First-principles data

r2SCAN+rVV10 shifted to the HSE06 gap gives MoCs6P4 [P6_3mc, No. 186] a long-wavelength limit of the optical refractive index n∞ of 2.52, a high-frequency dielectric constant of 6.37, an index of refraction at 589 nm of 3.04, a long-wavelength birefringence of 0.038, a birefringence Δn at 589 nm of 0.182 and an E_onset (direct absorption, α = 1/μm) of 1.55 eV.
r2SCAN+rVV10 predicts that Bi2Au6Ba [Immm, No. 71] has a DOS at EF of 0.37 per eV per atom.